{"formula": "SiO2 on the polar faces of GaN", "case": "added O atom (bonded to 3 Ga at 1.95 to 2.00 Å; 0.3 Å into the amorphous SiO2 from the interface at the Ga face (0001) of GaN) at a Ga dangling bond (backed by three N) with added O (charge -1; 0.2 Å into the GaN from the interface at the Ga face (0001) of GaN) in a stack", "xc": "r2SCAN ΔSCF on HSE06 geometries", "remark": "atoms' shifts narrowly missed their lab check; one small model of the interface", "O 1s core-level shift with respect to the mean binding energy in the interior of a-SiO2 without the defect [eV]": -2.69}
{"formula": "orthorhombic Hf0.5Zr0.5O2 between W(001) electrodes with 6.0 more O per nm²", "case": "O atom (bonded to 2 W at 2.03 to 2.45 Å and 2 Hf at 2.12 to 2.35 Å; 2.4 Å from the defect's centre; 1.7 Å into the orthorhombic Hf0.5Zr0.5O2 from the electrode's outer plane that the polarization points away from) at interstitial H (0.9 Å outside the electrode's outer plane that the polarization points away from) in a stack", "xc": "PBEsol ΔSCF on r2SCAN geometries", "remark": "atoms' shifts narrowly missed their lab check; one small model of the interface; the stack has a lower, rebuilt form", "O 1s binding energy shift with respect to the same atom without the defect [eV]": -0.04, "O 1s core-level shift in the initial-state approximation, with respect to the same atom in the absence of the defect [eV]": -0.12, "O 1s chemical shift due to final-state effects, relative to the same atom in the defect-free system [eV]": 0.08}
{"formula": "Al2O3-covered Si(001)", "case": "O atom (bonded to 2 Si at 1.72 to 1.75 Å and 1 Al at 1.99 Å; 5.5 Å from the defect's centre; 0.1 Å into the amorphous Al2O3 from the interface) at interstitial H (charge +1; 1.5 Å into the amorphous Al2O3 from the interface) in a stack", "xc": "PBEsol ΔSCF on HSE06 geometries", "remark": "atoms' shifts narrowly missed their lab check; one small model of the interface", "O 1s core-level shift with respect to the mean binding energy in the interior of a-Al2O3 without the defect [eV]": 0.98, "O 1s initial-state shift with respect to the average binding energy in the interior of the amorphous Al2O3 without the defect [eV]": 1.87, "core-hole screening part of the oxygen 1s XPS peak shift from the mean position inside the defect-free amorphous Al2O3 layer [eV]": -0.89}
{"formula": "amorphous Al2O3 on amorphous InGaZn4O7", "case": "O atom (bonded to 1 Ga at 1.82 Å, 1 Zn at 1.87 Å and 1 In at 2.11 Å; 3.9 Å from the defect's centre; 4.3 Å into the amorphous InGaZn4O7 from the interface) at C on O's site with added H (charge -1; 1.6 Å into the amorphous InGaZn4O7 from the interface) in a stack", "xc": "HSE06 ΔSCF", "remark": "atoms' shifts narrowly missed their lab check; one small model of the interface", "O 1s core-level shift with respect to the mean binding energy in the interior of a-InGaZn4O7 without the defect [eV]": -0.50}
{"formula": "a-HfO2/a-InGaZnO4 stack", "case": "O atom (bonded to 1 H at 0.97 Å and 3 Hf at 2.21 to 2.41 Å; bonded to the added H; 2.9 Å into the amorphous HfO2 from the interface) at interstitial H (charge +1; 3.3 Å into the amorphous HfO2 from the interface) in a stack", "xc": "PBEsol ΔSCF on HSE06 geometries", "remark": "atoms' shifts narrowly missed their lab check; one small model of the interface", "O 1s core-level shift with respect to the mean binding energy in the interior of a-HfO2 without the defect [eV]": 2.28, "O 1s initial-state shift with respect to the average binding energy in the interior of the amorphous HfO2 without the defect [eV]": 1.62, "core-hole screening part of the oxygen 1s XPS peak shift from the mean position inside the defect-free amorphous HfO2 layer [eV]": 0.66}
{"formula": "amorphous gallium zinc oxide with an atomic Ga:Zn ratio of 1:2", "case": "O atom (neighbours Zn at 1.93 Å (which has 4 O), Zn at 1.98 Å (4 O), Zn at 2.05 Å (5 O), Zn at 2.15 Å (4 O); 2.5 Å from the defect) at interstitial H (charge -1; as H on metal; nearest metals Zn at 1.6 Å, Zn at 1.7 Å, Zn at 2.0 Å, Zn at 2.7 Å and Zn at 3.4 Å)", "xc": "LAK ΔSCF on r2SCAN geometries", "remark": "not checked against measurements; a learned potential made the glass; usually not the lowest form at this charge; without the cell's charged background, about 0.2 eV higher per unit of positive charge", "ΔBE(O 1s) relative to the O mean in the defect-free film [eV]": -1.31}
{"formula": "amorphous indium zinc oxide with an atomic In:Zn ratio of 1:5", "case": "O atom (neighbours Zn at 1.95 Å (which has 4 O), Zn at 2.02 Å (4 O), Zn at 2.03 Å (4 O), Zn at 2.34 Å (3 O); 2.5 Å from the defect) at an O vacancy holding one H (charge -1; as H on metal; the missing O was bonded to 1 In and 3 Zn; nearest metals Zn at 1.7 Å, Zn at 1.9 Å, In at 2.1 Å, Zn at 2.6 Å and Zn at 2.9 Å)", "xc": "LAK ΔSCF on r2SCAN geometries", "remark": "not checked against measurements; a learned potential made the glass; it may ionize in a larger cell; metals trap two of the electrons, and in HSE06 such forms are almost never as stable as charge +1; without the cell's charged background, about 0.2 eV higher per unit of positive charge", "ΔBE(O 1s) relative to the O mean in the defect-free film [eV]": -0.61}
{"formula": "alpha-quartz GeO2", "sg": "P3121, No. 152", "case": "yttrium dopant on a germanium site complexed with interstitial hydrogen, charge 0, atom: O with 1 Ge at 1.71 Å and 1 Y at 2.07 Å, 2.1 Å from the defect", "xc": "r2SCAN ΔSCF", "remark": "such values missed their lab check", "O 1s core-level binding energy shift from the defect-free crystal [eV]": -1.53, "initial-state component of the oxygen 1s XPS chemical shift, referenced to the defect-free host [eV]": -1.41, "final-state term of the O 1s CLS (referenced to the defect-free bulk) [eV]": -0.12}
{"formula": "amorphous HfO2 on amorphous Al2O3", "case": "O atom (bonded to 3 Al at 1.80 to 1.86 Å; 4.1 Å from the defect's centre; 2.8 Å into the amorphous Al2O3 from the interface) at interstitial H (charge -1; 0.1 Å into the amorphous HfO2 from the interface) in a stack", "xc": "HSE06 ΔSCF", "remark": "atoms' shifts narrowly missed their lab check; one small model of the interface; includes a wider rearrangement of the stack", "O 1s core-level shift with respect to the mean binding energy in the interior of a-Al2O3 without the defect [eV]": -0.32}
{"formula": "a-Al2O3/a-SiO2 stack", "case": "O atom (bonded to 1 Si at 1.70 Å and 2 Al at 1.78 to 1.86 Å; 4.0 Å from the defect's centre; 0.6 Å into the amorphous Al2O3 from the interface) at an O vacancy with added 2 H (charge +4; 2.4 Å into the amorphous Al2O3 from the interface) in a stack", "xc": "HSE06 ΔSCF", "remark": "atoms' shifts narrowly missed their lab check; one small model of the interface; includes a wider rearrangement of the stack; an unsure alignment; atoms move off their sites; the passivant doesn't stay bonded at the defect", "O 1s binding energy shift with respect to the same atom without the defect [eV]": 1.87}
{"formula": "amorphous HfO2 on amorphous In2O3", "case": "O atom (bonded to 3 Hf at 2.06 to 2.40 Å; 1.9 Å from the defect's centre; 1.6 Å into the amorphous HfO2 from the interface) at an O vacancy (charge +2; at the interface) in a stack", "xc": "HSE06 ΔSCF", "remark": "atoms' shifts narrowly missed their lab check; one small model of the interface; includes a wider rearrangement of the stack", "O 1s binding energy shift with respect to the same atom without the defect [eV]": 0.84}
{"formula": "amorphous indium gallium zinc oxide with an atomic ratio of In:Ga:Zn = 2:3:1", "case": "O atom (neighbours Ga at 1.85 Å (which has 4 O), Ga at 1.86 Å (4 O), Zn at 2.01 Å (4 O)), defect-free, melt-quenched sample 5", "xc": "LAK ΔSCF on r2SCAN geometries", "remark": "not checked against measurements; a learned potential made the glass", "ΔBE(O 1s) relative to the O mean in the defect-free film [eV]": 0.10}
{"formula": "HfO2/SiO2 on Si0.75Ge0.25(001) pseudomorphically strained to Si", "case": "O atom (bonded to 2 Si at 1.68 Å with an angle of 158°; 1.2 Å from the defect's centre; 0.5 Å into the Si0.75Ge0.25 from the Si0.75Ge0.25/SiO2 interface at the channel's upper face) at a Si vacancy (charge 0; 1.7 Å into the Si0.75Ge0.25 from the Si0.75Ge0.25/SiO2 interface at the channel's upper face) in a stack", "xc": "PBEsol ΔSCF on HSE06 geometries", "remark": "atoms' shifts narrowly missed their lab check; one small model of the interface; the alloy is an ordered stand-in; atoms move off their sites; a final state kept from drawing electrons into an empty level; includes this model's interface dipole", "O 1s BE shift vs. the mean BE inside defect-free a-SiO2 on the channel's top surface [eV]": -1.02, "initial-state part of the O 1s shift relative to the mean line inside the amorphous SiO2 on the channel's upper face without the defect [eV]": 0.21, "O 1s shift, final-state (screening) part, relative to the mean line inside the defect-free amorphous SiO2 on the upper face of the channel [eV]": -1.23}
{"formula": "rutile TiO2", "sg": "P42/mnm, No. 136", "case": "aluminum dopant on a titanium site complexed with interstitial hydrogen, charge 0, atom: O with 1 H at 0.98 Å, 1 Al at 1.95 Å and 2 Ti at 2.15 to 2.16 Å, 1.0 Å from the defect", "xc": "HSE06 ΔSCF on r2SCAN geometries", "remark": "such values missed their lab check", "O 1s core-level binding energy shift from the defect-free crystal [eV]": 1.83}
{"formula": "low-cristobalite SiO2 (101) facet terminated by single silanols at 4.9/nm²", "case": "O atom (in CH3O3Zn; bonded to 2 O) of the adsorbed product of the step O-ZnMe* + O3 → O-Zn(OOOMe)* (earlier: ZnMe2 binds at O-H and loses Me as CH4), surface coverage 0.61 nm⁻²", "xc": "HSE06 ΔSCF on r2SCAN+rVV10 geometries", "remark": "not checked against measurements; the product may have lower forms; less sure, as electrons probably drifted into a level that the hole pulls down", "core-level shift of O 1s with respect to the O bonded to 2 O in gaseous O3 [eV]": -6.95}
{"formula": "a-HfO2/a-SiO2 stack", "case": "O atom (bonded to 1 H at 0.96 Å and 3 Hf at 2.21 to 2.62 Å; bonded to the added H; 1.7 Å into the amorphous HfO2 from the interface) at an O vacancy with added H (charge +3; 0.9 Å into the amorphous HfO2 from the interface) in a stack", "xc": "HSE06 ΔSCF", "remark": "atoms' shifts narrowly missed their lab check; one small model of the interface; includes a wider rearrangement of the stack; atoms move off their sites; the passivant doesn't stay bonded at the defect", "O 1s core-level shift with respect to the mean binding energy in the interior of a-HfO2 without the defect [eV]": 2.10}